Computed values

r²SCAN + harmonic transition-state theory run on regular Ge–Ge linkage near the (001) Ge/GeO₂ interface (model #2), 0.0 Å into the Ge from interface 1, total charge 0, reaction: Ge-Ge + HF → Ge-F + H-Ge (remark: one path at one site in one model; may include a change elsewhere in the stack; the products have a lower arrangement; only H's modes are counted; no tunnelling; not checked against measurements) finished: kinetic isotope effect on the reverse rate, hydrogen over deuterium (at 125 °C) = 2.5, kinetic isotope effect on the reverse rate, hydrogen over deuterium (at 400 °C) = 1.8
r²SCAN + harmonic transition-state theory run on threefold-coordinated Ge atom bonded to three Si atoms near the interface of strain-relaxed Si₀.₇₅Ge₀.₂₅(001) with SiO₂, 0.5 Å into the Si0.75Ge0.25 from interface 2, total charge 0, reaction: Ge-H → bare Ge + H in a nearby bond (remark: one path at one site in one model; more than one step, with one saddle converged; the products have a lower arrangement; only H's modes are counted; no tunnelling; the same calculation in HSE06 missed its lab check) finished: kinetic isotope effect on the reverse rate, hydrogen over deuterium (at 125 °C) = 1.6, kinetic isotope effect on the reverse rate, hydrogen over deuterium (at 400 °C) = 1.5
r²SCAN + harmonic transition-state theory run on intact Si-O bond near the interface of amorphous SiO₂ on (-201) β-Ga₂O₃, 1.7 Å into the amorphous SiO2 from interface 1, total charge 0, reaction: Si-O + H2O → Si-OH + H-O (remark: one path at one site in one model; the bonds that change differ from those named; only H's modes are counted, with one too many at the saddle; no tunnelling; not checked against measurements) finished: kinetic isotope effect on the reverse rate, hydrogen over deuterium (at 125 °C) = 0.5, kinetic isotope effect on the reverse rate, hydrogen over deuterium (at 400 °C) = 0.7
r²SCAN + harmonic transition-state theory run on a Ge dangling bond (backed by two Ge and one Si) near the interface of SiO2 on relaxed Si0.25Ge0.75(001), 0.5 Å into the Si0.25Ge0.75 from interface 2, total charge 0, reaction: Ge• + H2O → Ge-OH + H (remark: one path at one site in one model; the bonds that change differ from those named; the released atom ends up bonded, not free; may include a change elsewhere in the stack; only H's modes are counted; no tunnelling; not checked against measurements) finished: kinetic isotope effect on the reverse rate, hydrogen over deuterium (at 125 °C) = 2.3
r²SCAN + harmonic transition-state theory run on model-3 C adatom dangling bond at a hollow site, backed by three Si, near the SiO₂ interface on polar 4H-SiC, 0.5 Å into the amorphous SiO2 from interface 1, the Si face, (0001), of 4H-SiC against SiO2, total charge 0, reaction: C• + H2 → C-H + H (remark: one path at one site in one model; the products have a lower arrangement; only H's modes are counted; no tunnelling; the same calculation in HSE06 missed its lab check) finished: kinetic isotope effect on the reverse rate, hydrogen over deuterium (at 125 °C) = 2.2, kinetic isotope effect on the reverse rate, hydrogen over deuterium (at 400 °C) = 1.8
r²SCAN + harmonic transition-state theory run on an O vacancy near the interface of Si4O5N2 on Si(001), 4.7 Å into the amorphous Si4O5N2 from interface 1, total charge 0, reaction: among the atoms of Si-Si + HF, a step that breaks F-H and forms Si-H and Si-F (remark: one path at one site in one model; a more direct path may be much lower; may include a change elsewhere in the stack; the products have a lower arrangement; only H's modes are counted, with one too many at the saddle; no tunnelling; not checked against measurements) finished: kinetic isotope effect on the reverse rate, hydrogen over deuterium (at 125 °C) = 0.8, kinetic isotope effect on the reverse rate, hydrogen over deuterium (at 400 °C) = 0.9
r²SCAN+rVV10 + harmonic transition-state theory run on an O vacancy near the interface of amorphous SiO2 on monolayer MoS2, 3.2 Å into the amorphous SiO2 from interface 1, total charge 0, reaction: Si-Si + H2O → Si-OH + H-Si (remark: one path at one site in one model; an end point may not be fully relaxed; may include a change elsewhere in the stack; only H's modes are counted, with one too many at the saddle; no tunnelling; not checked against measurements) finished: kinetic isotope effect on the reverse rate, hydrogen over deuterium (at 125 °C) = 0.9, kinetic isotope effect on the reverse rate, hydrogen over deuterium (at 400 °C) = 0.9
r²SCAN + harmonic transition-state theory run on O vacancy in the vicinity of the a-SiO₂/a-HfO₂ interface (model no. 2), 5.3 Å into the amorphous SiO2 from interface 1, total charge 0, reaction: Si-Si + a free H atom → Si• + H-Si, or a bridge of H (remark: one path at one site in one model; only H's modes are counted; no tunnelling; not checked against measurements) finished: kinetic isotope effect on the reverse rate, hydrogen over deuterium (at 125 °C) = 4.3, kinetic isotope effect on the reverse rate, hydrogen over deuterium (at 400 °C) = 2.3